Computed values

With DFT (PBEsol), we obtain for the (110) surface plane of In₂S₃ (indium(III) sulfide) in Imm2 (11.2 Å film) an ionization potential of 6.42 eV.
Calculations on MoMnIr2 in P4/mmm with DFT (PBEsol) yield a lattice constant a of 3.795 Å and a lattice constant c of 3.769 Å.
With r2SCAN meta-GGA, we obtain for the (11-20) surface of CdHgSSe in P3m1 (4.2 Å film) an electron affinity of 3.87 eV.
Calculations on an antimony dopant on a magnesium site in MgZn₃SSe₃ in Cm (1 in 4) with HSE06 hybrid DFT (remark: doubtful: it includes the strain energy of another functional's geometry) yield a substitution energy of 4.57 eV.
Calculations on Ta₂WMo₅N₈ in P3m1 with PET-MAD-S 1.6 (machine-learned potential) yield a bulk modulus of 268 GPa.
With DFT-LDA, we obtain for neutral antisite arsenic on the titanium sublattice in ZrTiAs₂Te₂ in Imm2 (30-atom cell) a density of states within about 0.4 eV of the Fermi level of 0.347 states/eV per atom.
With DFT (PBEsol), we obtain for CoNi₂InSb(112̄0) surface in P6̄m2 (8.2 Å film) a work function of 4.58 eV.
With BEEF-vdW, we obtain for a 2D form of CrGaSe₃ in P2₁/m (2 layers) a net moment of 0.60 μB per atom.
With r2SCAN meta-GGA, we obtain for CuCo₂As₂O₈ in P1̄ an energy of formation of -1.23 eV per atom.
With vdW-DF2, we obtain for Ba₃Pd₂Cu₂ in C2/m a calculated band gap of 0.00 eV.
With HSEsol, we obtain for CdHg₂SeO₆(100) surface in P1̄ (11.9 Å film) (remark: doubtful: it includes the strain energy of another functional's geometry) a surface energy of 0.72 J/m².
Calculations on a neutral yttrium vacancy defect (next to 8 Pt, 2 Sc and 4 Y) in Y₅ScPt₆ in C2/m (24-atom cell, from the pure elements) with r2SCAN meta-GGA yield a defect formation energy of 2.06 eV.
With DFT (PBEsol), we obtain for a (001) film of Nb2Cu (about 9 Å thick, with Zr for the outermost Nb) a density of states within about 0.2 eV of the Fermi level of 1.050 states/eV per atom.
With DFT (PBEsol), we obtain for a sodium dopant on a scandium site in B1 scandium monoselenide (1 in 16) a substitution energy of 0.29 eV.
With DFT-LDA, we obtain for Ca₂BiF in P2₁/c (remark: doubtful: it includes the strain energy of another functional's geometry) an energy of formation of -2.15 eV per atom.
Calculations on a germanium dopant on a tin site in cubic antiperovskite Ba₃SnN (1 in 8) with rev-vdW-DF2 yield a density of states within about 0.4 eV of the Fermi level of 1.152 states/eV per atom.
With HSE06 hybrid DFT, we obtain for neutral xenon in an interstitial position in MgCdSeTe in Cc (32-atom cell) a largest shift of a host atom of 1.864 Å.
With r²SCAN+SOC, we obtain for the (100) surface of WTiSiGe3 in C2 (6.3 Å film) a work function of 4.51 eV.
With DFT (PBEsol), we obtain for MnCo(101̄0) surface in P3̄m1 (10.6 Å film) (remark: doubtful) a density of states within about 0.2 eV of the Fermi level of 1.426 states/eV per atom, a spin polarisation near the Fermi level of -3.16 % and a largest spin moment on one atom of 2.043 μB.
Calculations on the (100) surface of Ca2Ni in Cmcm (8.3 Å film) with DFT (PBEsol) yield a surface energy of 0.74 J/m².
Calculations on SrCu(112̄0) surface in R3̄m (8.5 Å film) with BEEF-vdW yield a work function of 2.98 eV.
With PET-OMat-S (machine-learned potential), we obtain for Co₅NiGa₆ in Cmmm a volume of 12.1 Å³ per atom.
Calculations on a silver dopant on an indium site (8-fold site) in IrIn₃ in P4₂/mnm (1 in 24) with BEEF-vdW yield a density of states within about 0.4 eV of the Fermi level of 0.336 states/eV per atom.
With DFT (PBEsol), we obtain for HfZr₂C₃ in I4/mmm a density of states within about 0.2 eV of the Fermi level of 0.141 states/eV per atom.